compound, space group, functional, result
ordered CuI0.25Br0.75, P-43m, PBEsol+U, mean electronic dielectric constant ε_∞ 5.143; polarization-averaged long-wavelength refractive index 2.268; birefringence n_∥ − n_⊥ relative to the optic axis 0.000
MgCdSeS, Cm, DFT (PBEsol), mean electronic dielectric constant ε_∞ 5.518; polarization-averaged long-wavelength refractive index 2.349
ilmenite-type zinc metastannate, R-3, DFT (PBE), mean electronic dielectric constant ε_∞ 4.891; polarization-averaged long-wavelength refractive index 2.212
Y4O4TeSe, Cmmm, DFT (PBEsol), mean electronic dielectric constant ε_∞ 6.772; polarization-averaged long-wavelength refractive index 2.602
InGaAl2N4, Pm, DFT (PBE), mean electronic dielectric constant ε_∞ 5.695; polarization-averaged long-wavelength refractive index 2.386
Sc2InAl2N5, Imm2, DFT (PBEsol), mean electronic dielectric constant ε_∞ 8.116; polarization-averaged long-wavelength refractive index 2.849
Cs2H4AsPO8, Pm, r2SCAN+D3(BJ), mean electronic dielectric constant ε_∞ 2.412; polarization-averaged long-wavelength refractive index 1.553
ordered Hf0.5Zr0.5O2, P2_1/c, DFT (PBEsol), mean electronic dielectric constant ε_∞ 4.939; polarization-averaged long-wavelength refractive index 2.222